DFT results

When surface decomposition of CH2N* to CH2* + N* on the Al termination of NiAl(100) is calculated with RPBE//rev-vdW-DF2, the E_TS − E_IS, with the adsorbed reactant as initial state is 1.39 eV. When the elementary step HCOOH(ad) → HCOO(ad) + H(ad) on acac-modified Ir(211) (ligand density 1.6 nm⁻²) (1.82 nm² cell, acac: acetylacetonate) is calculated with optB88-vdW//rev-vdW-DF2 (remark: the same calculation in rev-vdW-DF2 missed its lab check on clean surfaces' barriers; the layer rearranges into a lower form than its reference; the layer has a lower arrangement that the search missed; counts from the reactant's rearranged layer; the top may be too high, as its layer is in a higher form than the reactant's; the search may have missed a lower arrangement of the layer), the E_TS − E_IS, with the adsorbed reactant as initial state is 0.30 eV and the reverse activation barrier from the separately adsorbed products is 1.53 eV. We ran optB88-vdW//rev-vdW-DF2 on Al(CH3)Cl2* → Al(CH3)Cl* + Cl* on Al/Cu-terminated θ-CuAl2(101) (remark: the same calculation in rev-vdW-DF2 missed its lab check; the top lies below the separated reactants or products) and found that its E_TS − E_IS, with the adsorbed reactant as initial state is 0.06 eV and its energy of the activated complex relative to the reactant in the gas phase is -1.38 eV. We ran rev-vdW-DF2 on the reaction Ti(CH3)2Cp2* → Ti(CH3)2(Cp)* + (Cp)* on Si-terminated C54-TiSi2(111) precovered with 13.2 H per nm² (supercell area of 1.82 nm²) (remark: this method missed its lab check on clean surfaces' barriers; the surface itself rearranges; the layer rearranges into a lower form than its reference; the layer has a lower arrangement that the search missed; counts from the reactant's rearranged layer; the top may be too high, as its layer is in a higher form than the reactant's; the search may have missed a lower arrangement of the layer; may include a further rebuilding of the surface; a lower path may have been missed) and found that its E_TS − E_IS, with the adsorbed reactant as initial state is 1.87 eV. We ran rev-vdW-DF2 on the reaction N2H4* → 2 NH2* on Ru(0001) precovered with 3.1 Me-amd per nm² (1.59 nm² cell, Me-amd: N,N'-dimethylacetamidinate) (remark: this method missed its lab check on clean surfaces' barriers) and found that its E_TS − E_IS, with the adsorbed reactant as initial state is 0.50 eV and its reverse activation barrier from the separately adsorbed products is 2.53 eV. We ran optB88-vdW//rev-vdW-DF2 on surface decomposition of MoO2Br2* to MoO2Br* + Br* on the Si termination of Mo5Si3(110) (remark: the same calculation in rev-vdW-DF2 missed its lab check; the barrier may be too low, as DFT didn't follow the whole path; it probably has a faster way to split) and found that its E_TS − E_IS, with the adsorbed reactant as initial state is 0.42 eV and its energy of the activated complex relative to the reactant in the gas phase is -2.43 eV. When the dissociation of adsorbed Ni(CO) into adsorbed Ni and adsorbed CO on the Al-terminated Ni2Al3(10-11) surface is calculated with optB88-vdW//rev-vdW-DF2 (remark: the same calculation in rev-vdW-DF2 missed its lab check), the E_TS − E_IS, with the adsorbed reactant as initial state is 0.89 eV. When the splitting of surface-bound IrF6 into surface-bound IrF5 and F on the Al/Ir-terminated (110) face of IrAl already carrying 7.8 adsorbed hydrogen atoms per square nanometer (supercell area of 1.02 nm²) is calculated with r2SCAN+rVV10//rev-vdW-DF2 (remark: the same calculation in rev-vdW-DF2 missed its lab check on clean surfaces' barriers; the layer rearranges into a higher form than its reference, and a lower one may exist; an adsorbed state may be short-lived), the E_TS − E_IS, with the adsorbed reactant as initial state is 0.01 eV. When the reaction AlH2(Cp)* → AlH2* + (Cp)* on Al/Cu-terminated η2-CuAl(001) (axes b < c < a) is calculated with r2SCAN+rVV10//rev-vdW-DF2 (remark: the same calculation in rev-vdW-DF2 missed its lab check; the saddle has no imaginary mode on a rigid slab), the E_TS − E_IS, with the adsorbed reactant as initial state is 0.65 eV and the energy of the activated complex relative to the reactant in the gas phase is -1.74 eV. We ran rev-vdW-DF2 on the surface reaction SiH4* → SiH3* + H* over Si-terminated CoSi2(111) with a preadsorbed ethylcyclopentadienyl density of 3.4 per nm² (supercell area of 1.49 nm²) (remark: this method missed its lab check on clean surfaces' barriers; the layer has a lower arrangement that the search missed; the barrier may be too high, as the path starts above the reactants' lowest state; DFT didn't follow the whole path) and found that its E_TS − E_IS, with the adsorbed reactant as initial state is 0.96 eV and its energy of the activated complex relative to the reactant in the gas phase is 0.71 eV. We ran r2SCAN+rVV10//rev-vdW-DF2 on the reaction CNH* → NH* + C* on Al-terminated D023-ZrAl3(110) (remark: the same calculation in rev-vdW-DF2 missed its lab check) and found that its E_TS − E_IS, with the adsorbed reactant as initial state is 0.51 eV. We ran RPBE//rev-vdW-DF2 on the surface reaction CH2C(O)CHC(O)O_ads → CHC(O)CHC(O)O_ads + H_ads on single-crystal Pt(111) and found that its E_TS − E_IS, with the adsorbed reactant as initial state is 1.14 eV.